Relaxed structures from a DFT study of the reaction Ru(EtCp)2* → Ru(EtCp)* + (EtCp)* on Al-terminated RuAl(100) precovered with 1.2 (EtCp) per nm²

They can include metastable forms and reference structures, such as a clean host or a free molecule. Learned potentials proposed many of the starting structures, and made any amorphous part.

A slab (Al72C14H18Ru54), relaxed in rev-vdW-DF2 with the first 72 atoms held:
158
Lattice="12.6974 0 0 0 12.6974 0 0 0 30" pbc="T T F"
Al 0 0 6
Al 4.233 0 6
Al 8.465 0 6
Al 2.116 2.116 6
Al 6.349 2.116 6
Al 10.581 2.116 6
Al 0 4.233 6
Al 4.233 4.233 6
Al 8.465 4.233 6
Al 2.116 6.349 6
Al 6.349 6.349 6
Al 10.581 6.349 6
Al 0 8.465 6
Al 4.233 8.465 6
Al 8.465 8.465 6
Al 2.116 10.581 6
Al 6.349 10.581 6
Al 10.581 10.581 6
Ru 2.116 0 7.496
Ru 6.349 0 7.496
Ru 10.581 0 7.496
Ru 0 2.116 7.496
Ru 4.233 2.116 7.496
Ru 8.465 2.116 7.496
Ru 2.116 4.233 7.496
Ru 6.349 4.233 7.496
Ru 10.581 4.233 7.496
Ru 0 6.349 7.496
Ru 4.233 6.349 7.496
Ru 8.465 6.349 7.496
Ru 2.116 8.465 7.496
Ru 6.349 8.465 7.496
Ru 10.581 8.465 7.496
Ru 0 10.581 7.496
Ru 4.233 10.581 7.496
Ru 8.465 10.581 7.496
Al 0 0 8.993
Al 4.233 0 8.993
Al 8.465 0 8.993
Al 2.116 2.116 8.993
Al 6.349 2.116 8.993
Al 10.581 2.116 8.993
Al 0 4.233 8.993
Al 4.233 4.233 8.993
Al 8.465 4.233 8.993
Al 2.116 6.349 8.993
Al 6.349 6.349 8.993
Al 10.581 6.349 8.993
Al 0 8.465 8.993
Al 4.233 8.465 8.993
Al 8.465 8.465 8.993
Al 2.116 10.581 8.993
Al 6.349 10.581 8.993
Al 10.581 10.581 8.993
Ru 2.116 0 10.489
Ru 6.349 0 10.489
Ru 10.581 0 10.489
Ru 0 2.116 10.489
Ru 4.233 2.116 10.489
Ru 8.465 2.116 10.489
Ru 2.116 4.233 10.489
Ru 6.349 4.233 10.489
Ru 10.581 4.233 10.489
Ru 0 6.349 10.489
Ru 4.233 6.349 10.489
Ru 8.465 6.349 10.489
Ru 2.116 8.465 10.489
Ru 6.349 8.465 10.489
Ru 10.581 8.465 10.489
Ru 0 10.581 10.489
Ru 4.233 10.581 10.489
Ru 8.465 10.581 10.489
Al 0.005 0.024 11.96
Al 2.113 2.096 11.967
Al 6.347 2.121 11.96
Al 10.585 2.118 11.967
Al 4.258 4.232 11.959
Al 8.468 4.23 11.969
Al 12.675 4.238 11.982
Al 6.344 6.345 11.959
Al 10.584 6.341 11.964
Al 2.111 6.372 11.96
Al 0.004 8.444 11.967
Al 4.229 8.467 11.967
Al 8.466 8.469 11.96
Al 2.139 10.587 11.982
Al 6.346 10.579 11.969
Al 10.555 10.581 11.959
Al 4.229 12.69 11.964
Al 8.47 12.693 11.959
Ru 2.125 4.236 13.401
Ru 12.689 10.584 13.401
Ru 2.101 0.013 13.533
Ru 0.029 2.119 13.52
Ru 4.206 2.135 13.503
Ru 8.464 2.114 13.527
Ru 4.208 6.318 13.521
Ru 8.463 6.346 13.518
Ru 0.015 6.362 13.533
Ru 2.087 8.468 13.52
Ru 6.349 8.463 13.527
Ru 10.608 8.483 13.503
Ru 6.351 12.695 13.518
Ru 10.606 12.667 13.521
Ru 6.322 4.231 13.562
Ru 10.609 4.234 13.566
Ru 4.204 10.583 13.566
Ru 8.491 10.579 13.562
Al 4.207 0.029 14.767
Al 8.488 0 14.769
Al 6.316 2.108 14.768
Al 10.62 2.091 14.755
Al 8.468 4.23 14.774
Al 6.326 6.349 14.77
Al 10.606 6.378 14.767
Al 4.194 8.44 14.755
Al 8.498 8.457 14.768
Al 6.345 10.579 14.774
Al 2.099 6.321 14.873
Al 0.017 12.669 14.874
Al 2.107 2.167 15.002
Al 0.084 4.226 14.963
Al 4.154 4.208 14.971
Al 0.009 8.515 15.002
Al 2.032 10.575 14.963
Al 10.659 10.557 14.97
C 2.117 3.112 16.842
C -0.001 9.459 16.841
C 3.385 4.008 16.939
C 0.924 4.129 16.862
C 11.428 10.354 16.939
C 1.192 10.478 16.861
C 1.549 5.441 17.183
C 0.564 11.79 17.182
H 10.069 0.132 17.256
C 2.923 5.345 17.314
H 4.742 6.483 17.257
C 11.888 11.691 17.315
H 4.216 3.606 17.54
H 0.983 6.334 17.472
H 10.596 9.951 17.537
H 1.129 12.683 17.472
H 0.122 3.856 17.572
H 1.993 10.206 17.572
H 2.061 2.424 17.706
H 0.056 8.771 17.705
H 11.493 1.049 17.789
H 3.315 7.403 17.778
C 10.994 0.066 17.862
C 3.815 6.421 17.86
C 4.193 6.155 19.325
C 10.61 12.487 19.325
H 4.719 5.196 19.429
H 10.078 11.53 19.419
H 9.954 0.584 19.709
H 4.852 6.949 19.705
H 3.295 6.119 19.959
H 11.506 12.442 19.96
